Computed values

HfZrO4 (space group Pc), interstitial H next to interstitial O, polar orthorhombic phase, Hf and Zr in alternate (001) planes, charge -1, on the O site with 2 Hf at 2.04 to 2.14 Å and 1 Zr at 2.17 Å, atom: Zr with 8 O at 2.06 to 2.31 Å, 2.2 Å from the defect by HSE06 ΔSCF on r²SCAN geometries (remark: such values missed their lab check, which had only other elements) => Zr 3d binding energy shift with respect to the pristine bulk -0.34 eV
monoclinic zirconium dioxide, oxygen interstitial, charge -2, atom: Zr with 8 O at 2.06 to 2.39 Å, 2.1 Å from the defect by PBEsol ΔSCF on r²SCAN geometries (remark: such values missed their lab check, which had only other elements) => Zr 3d binding energy shift with respect to the pristine bulk -0.58 eV
amorphous SiO₂ with an orthorhombic Hf₀.₅Zr₀.₅O₂(100) overlayer, Zr atom (bonded to 7 O at 2.04 to 2.25 Å; 6.3 Å into the orthorhombic Hf0.5Zr0.5O2 from the interface) in a stack by HSE06 ΔSCF (remark: atoms' shifts narrowly missed their lab check; one small model of the interface; the alloy is an ordered stand-in) => Zr 3d binding energy minus its mean value inside the orthorhombic Hf₀.₅Zr₀.₅O₂ -0.01 eV